Calculated properties

Compound, Symmetry, System, Functional, Remark, Result
CaPdIn2, Cmcm, "(001) surface, 15.5 Å film", vdW-DF3-opt1, -, mean density of states in a window of roughly ±0.2 eV centred on E_F 0.543 states/eV per atom
W4AlSe8, F-43m, "(001) surface, 5.1 Å film", DFT-PBEsol, -, WF 4.41 eV
hexagonal Ni7Cu2, P-62m, "(10-10) slab, 11.7 Å thick", BEEF-vdW, -, mean density of states in a window of roughly ±0.2 eV centred on E_F 1.526 states/eV per atom; near-E_F spin polarization -77.50 %; largest local magnetic moment (spin contribution) 0.708 μB
CaMgO2, -, "(010) film, thickness ≈ 9 Å", DFT-PBEsol, -, cell length a 3.147 Å; lattice parameter b 6.381 Å; mean nearest-neighbor separation 2.183 Å; thickness t measured between outermost atomic centres 6.981 Å
V6SiC3, P21/m, "neutral V vacancy (site 3 of 6), 40-atom cell", OFR2, -, mean density of states in a window of roughly ±0.4 eV centred on E_F 0.614 states/eV per atom
orthorhombic ScZnRhO4, Imma, -, DFT (r2SCAN), -, cell length a 6.128 Å; lattice parameter b 6.156 Å; c-axis lattice parameter 8.406 Å
trigonal GaBNP, P3m1, "(11-20) slab, 6.4 Å thick", DFT (LDA), -, electron affinity (EA) 4.11 eV
Ti10Ga3As3, P-62m, "V substituting for Ti (next to 2 As, 3 Ga and 10 Ti), 1 in 20", DFT (r2SCAN), -, mean density of states in a window of roughly ±0.4 eV centred on E_F 0.685 states/eV per atom; near-E_F spin polarization 4.88 %; largest local magnetic moment (spin contribution) 1.563 μB
trigonal BaPbOsO6, P312, "neutral interstitial barium, simulation box of 27 atoms", HSEsol, -, computed largest gap near E_F 0.901 eV; computed energy of the lowest unoccupied state relative to the highest occupied state 0.901 eV; cell spin magnetic moment 2 μB; largest local magnetic moment (spin contribution) 0.537 μB
tetragonal Ta3Ge2, P4/mbm, "(100) slab, 10.2 Å thick", optPBE-vdW, -, WF 4.60 eV
NiTeO, P4/nmm, "Al substituting for Ni, 1 in 8", HISS, -, mean density of states in a window of roughly ±0.4 eV centred on E_F 0.116 states/eV per atom; near-E_F spin polarization -3.15 %; largest local magnetic moment (spin contribution) 1.744 μB
BaCuSbSe3, P21/m, "(010) surface, 6.2 Å film", hybrid DFT (HSE06), -, computed lowest direct bandgap 1.423 eV
Fr3RbAg4, Pmmm, -, DFT-PBEsol, -, mean density of states in a window of roughly ±0.4 eV centred on E_F 0.097 states/eV per atom
tetragonal Ga5AlSn, P4/mmm, "neutral hydrogen interstitial defect, simulation box of 28 atoms", vdW-DF2, -, mean density of states in a window of roughly ±0.4 eV centred on E_F 0.397 states/eV per atom
quartz (SiO2), P3_221, "lithium-on-silicon substitution, 16.7% Li substitution", DFT (r2SCAN), "doubtful: the cells may differ in a second way, such as a distortion that only some of them made, so their differences needn't come from the stated change", c-axis lattice parameter 5.951 Å; avg. dopant–NN distance (4 neighbors) 1.924 Å; change in average atomic volume 9.421 %
Ti4CoIr3As4, P-43m, -, DFT (r2SCAN), -, polycrystalline transverse sound velocity 2.837 km/s; θ_D from elastic constants 371.5 K
CrGe2F6, P-1, "sheet, 2 layers", BEEF-vdW, -, IP 4.15 eV
cubic Fe11Si5, Pm-3m, -, DFT (r2SCAN), -, mean density of states in a window of roughly ±0.4 eV centred on E_F 0.718 states/eV per atom; near-E_F spin polarization -11.30 %; largest local magnetic moment (spin contribution) 2.832 μB
rhombohedral CaHgBr2, R-3m, "(11-20) slab, 10.4 Å thick", DFT (r2SCAN), -, γ_surf 0.20 J/m2
rhombohedral ThNF, R-3m, "(10-10) slab, 5.7 Å thick", hybrid DFT (HSE06), -, IP 4.49 eV
InSb5Se4Te5, -, "neutral Sb-on-Se antisite (site 1 of 4) in a sheet, 30-atom cell", hybrid DFT (HSE06), doubtful, WF 5.16 eV
trigonal NbTi2C3, P-3m1, "neutral carbon-site vacancy (next to 3 Nb and 3 Ti), 24-atom supercell, referenced to the pure elements", DFT-PBEsol, -, defect formation enthalpy ΔH_f 0.77 eV
trigonal PbBiSbO6, P312, -, MACE-MPA-0 (machine-learned potential), -, compression modulus 80 GPa
tetragonal Cs2MgCl4, I4/mmm, -, DFT (LDA), -, elastic stiffness coefficient c44 4.24 GPa; ν (Hill average) 0.335; v_L (polycrystal) 3.406 km/s; polycrystalline transverse sound velocity 1.696 km/s; θ_D from elastic constants 185.2 K